crystal; space group; system; functional; result
As₂S₃; Ia3̄; -; r2SCAN+rVV10; "hole effective mass in the lightest direction 3.08 m_e; maximum eigenvalue of the hole effective-mass tensor 3.08 m_e; splitting between the spin-up and spin-down valence band maxima 0.00 eV; VB1–VB2 splitting at the VBM 0.00 eV"
Pt3Tl2; P63/mmc; face: (0 0 1); a learned potential, on slabs that it relaxed and DFT didn't; "weighted surface energy ⟨γ⟩ from the Wulff construction (slabs optimised with an ML potential, not with DFT) 0.79 J/m^2; area fraction of the dominant facet family in the Wulff shape (MLIP-relaxed slabs, no DFT relaxation) 46 %; equilibrium crystal shape (ECS) flatness (slabs relaxed by ML potential, not DFT) 1.23; equilibrium morphology elongation (slabs optimised with an ML potential, not with DFT) 1; Wulff shape sphericity (MLIP-relaxed slabs, no DFT relaxation) 0.93; area fraction of {001} facets in the Wulff shape (MLIP-relaxed slabs, no DFT relaxation) 16 %"